First-principles data

| Formula | Space group | System | Functional | Result | experiment |
|---|---|---|---|---|---|
| InP (indium monophosphide) | - | - | PBE | theoretical band gap 0.4 eV | band gap = 1.35 eV (300 K) |
| Ga2TeSe | No. 160 | 2D slab, N = 2 layers | PET-MAD-S 1.6+D3(BJ) (machine-learned potential) | cleavage energy 0.3 J/m2 | - |